DFT results

| Crystal | Space group | System | Method | Remark | Result |
|---|---|---|---|---|---|
| Zr2TiNbGe2 | P-4m2 | - | DFT (r2SCAN) | - | ρ0λ along c 23.81 10⁻¹⁶ Ω m² |
| tetragonal HfTiSi (hafnium titanium silicide) | No. 139 | - | DFT (r2SCAN) | - | ρ0λ along c 12.90 10⁻¹⁶ Ω m²; total energy with respect to the P-62m structure 41.41 meV per atom |
| tetragonal CaCu3Si (calcium copper silicide) | No. 107 | - | DFT (r2SCAN) | - | ρ0λ along c 10.79 10⁻¹⁶ Ω m² |
| Hf2Cu | P4/mmm | - | DFT (r2SCAN) | - | ρ0λ along c 13.45 10⁻¹⁶ Ω m² |
| hexagonal intermetallic TiPdPt | No. 194 | - | DFT (r2SCAN) | - | ρ0λ along c 7.671 10⁻¹⁶ Ω m² |
| TaW5 | P-3m1 | - | DFT (r2SCAN) | - | ρ0λ along c 10.62 10⁻¹⁶ Ω m² |
| tetragonal intermetallic Ta3Mo2 | No. 139 | - | DFT (r2SCAN) | - | ρ0λ along c 9.470 10⁻¹⁶ Ω m² |
| hexagonal intermetallic AgCu2 | No. 194 | - | DFT (PBEsol) | - | ρ0λ along c 8.325 10⁻¹⁶ Ω m² |
| tetragonal BaIrRhP2 (barium iridium rhodium phosphide) | No. 119 | - | DFT (r2SCAN) | doubtful | ρ0λ along c 17.13 10⁻¹⁶ Ω m² |
| LaTiPd2 | P4/mmm | on the lattice of LaScPd2 | DFT (PBEsol) | - | ρ0λ along c 13.37 10⁻¹⁶ Ω m² |
| tetragonal intermetallic MgAgZn2 | No. 123 | - | DFT (PBEsol) | - | ρ0λ along c 8.624 10⁻¹⁶ Ω m² |
| tetragonal intermetallic Ca4ZnAl | No. 123 | - | DFT (PBEsol) | - | ρ0λ along c 14.71 10⁻¹⁶ Ω m² |